NaV2AsO8 in C2/m by r²SCAN+SOC -> spin splitting of the valence band 0.00 meV, valence-band spin-splitting coefficient α 0.00 eV Å, energy separation of the spin-split conduction bands 0.00 meV, conduction-band spin-splitting coefficient α 0.00 eV Å
tetragonal Er₂Ti₃Si₄ in P4₁2₁2 by DFT (r2SCAN) -> maximum ρλ over the transport axes 52.5 ×10⁻¹⁶ Ω m², transport spin polarization 12 %
tetragonal Zr₄TaZn₃ in P4/mmm by DFT (r2SCAN) -> density of states at the Fermi energy 0.68 per eV per atom
Rb3Mn4F12 in Im-3m by r²SCAN+U -> site-resolved magnetic moment (Mn) 4.10 μ_B, site-resolved magnetic moment (F) 0.04 μ_B
orthorhombic Hf₂ZrRhAu₂Al₃ in Amm2 by DFT (r2SCAN) -> magnitude of the Zr quadrupole coupling constant 23.0 MHz, max. NQR freq. (Zr) 6.38 MHz, electric field gradient (EFG) Vzz at rhodium nuclei -6.13 ×10²¹ V/m², ηQ(Rh) 0.05
cubic Y₁₂Cu₆Sn in Im3̄ by DFT (r2SCAN) -> B0 57 GPa
monoclinic C₈H₁₄O₄ in P2₁/c by r²SCAN+rVV10 -> energy above the convex hull 88 meV per atom, energy of cohesion 4.55 eV atom⁻¹, theoretical density 1.41 g cm⁻³
triclinic Sm₂(SeO₃)₃ in P1̄ by DFT (r2SCAN) -> B0 42 GPa